{"formula": "CuNi3S4", "sg": "P-43m", "xc": "PBEsol+SOC", "calculated energy band gap [eV]": 0.00}
{"formula": "K2FeSe2O6", "sg": "R-3m", "xc": "B3LYP", "remark": "doubtful", "calculated energy band gap [eV]": 3.81}
{"formula": "bismuth orthoniobate", "sg": "C2/c", "xc": "hybrid DFT (HSE06)", "calculated energy band gap [eV]": 3.78, "expt.": "BiNbO4 (phase not stated): band gap 2.6 eV"}
{"formula": "Cd2LaInSi", "sg": "I4mm", "case": "on the lattice of Mg2LaInSi", "xc": "M06-SX", "calculated energy band gap [eV]": 0.00}
{"formula": "AgSbF4", "sg": "P4/mmm", "xc": "TASK", "calculated energy band gap [eV]": 3.17}
{"formula": "HfTiO4", "sg": "I-4m2", "xc": "DFT (r2SCAN)", "calculated energy band gap [eV]": 2.67, "expt.": "HfTiO4 (orthorhombic, Pbcn): optical gap 3.42 eV (film, annealed, indirect allowed transition, XPS Hf:Ti 0.38:0.62, optical absorption)"}
{"formula": "NbZrN2", "sg": "P-6m2", "xc": "hybrid DFT (HSE06)", "calculated energy band gap [eV]": 0.00}
{"formula": "NbAl6", "sg": "C2/m", "case": "+1.6% uniaxial strain along [001]", "xc": "hybrid DFT (HSE06)", "calculated energy band gap [eV]": 0.00}
{"formula": "BaBiN3", "sg": "Pm-3m", "case": "on the lattice of BaBiO3", "xc": "HSE12", "calculated energy band gap [eV]": 0.00}
{"formula": "Rh8Ge", "sg": "I4/mmm", "xc": "hybrid DFT (HSE06)", "calculated energy band gap [eV]": 0.00}
{"formula": "ordered In0.8Al0.2P0.8As0.2", "sg": "R3m", "xc": "mBEEF", "calculated energy band gap [eV]": 1.03}
{"formula": "UNiGa", "sg": "P-62m", "xc": "hybrid DFT (HSE06)", "remark": "doubtful: it relaxed to a cell whose proportions differ from the given one's by over 8%", "calculated energy band gap [eV]": 0.00, "expt.": "band gap 0 eV (a metal, no gap)"}